## ordered Sc4.5Al1.5N(0001) [P-3m1]
r2SCAN results
surface energy: 1.30 J/m²

## ZrNiAl [P-62m], (10-11) surface
r2SCAN results
adsorption energy of CO by r2SCAN: -3.15 eV

## LiNi3AlO5 [C2/m]
r²SCAN+U results
formation energy: -1.93 eV per atom

## wurtz-stannite CdCu2Se4Si
r2SCAN results
bulk modulus: 66 GPa

## B2Ir3Sm(11-21) [P6/mmm]
r2SCAN results
work function: 4.43 eV

## skutterudite Co2Ge3S3
r2SCAN results
density: 5.60 g/cm³
energy above competing phases: -72 meV/atom
cohesive energy: 4.16 eV/atom
experiment: CoGe1.5S1.5 (alloy, skutterudite-type, ordered anions, R3): density 5.57 g/cm³ (298 K, X-ray density)

## MoNb4SiSn2(001) [I4/mcm]
r2SCAN results
work function: 4.07 eV

## GeSc3Te2 [Fddd]
r2SCAN results
bulk modulus: 70 GPa

## LaN2Nb [P4/nmm]
HSE06 results
theoretical band gap: 0.00 eV

## BeCd3Se4 [P-43m], B interstitial
r²SCAN+rVV10 results
remark: may include the filling of a band
binding energy of one added B atom: -4.11 eV

## Mg2As2O7 [C2]
r2SCAN results
bulk modulus: 116 GPa

## Mg2O8P2Sr [P-3]
PBE0 results
volume: 14.4 Å³ per atom

## Hf2Hg [I4/mmm]
r²SCAN+rVV10 results
density: 14.53 g/cm³
energy above competing phases: -37 meV/atom
cohesive energy: 4.90 eV/atom
states at Fermi level: 0.70 per eV per atom

## beta-Ag2MoO4(311)
r²SCAN+U+rVV10 results
remark: may be polar
surface energy: 0.67 J/m²

## Al3La2Mg(02-21) [R-3m]
r²SCAN+rVV10 results
work function: 3.22 eV

## CuGa3Ta2 [P63/mmc], compare: mixture
PBEsol results
volume in PBEsol: 14.46 Å³ per atom
formation energy in PBEsol: -0.270 eV per atom